crystal	case	method	remark	transition level below conduction band (+1/-1) [eV]	transition level above valence band (+1/-1) [eV]
N_O in a-InGaZnO₄ (cooling rate 270 K/ps)	oxygen position formerly bound to one gallium (1.82 Å) and two indium atoms (2.13, 2.18 Å)	DD-PBE0	a learned potential made the glass; not checked against measurements, and a related check on crystals missed; one site in one model	1.12	2.18